crystal & symmetry & method & mean electron mass [electron masses] \\
\hline
Sr$_3$Sc$_2$Ag$_2$O$_5$Se$_2$ & I4/mmm & r2SCAN & 0.40 \\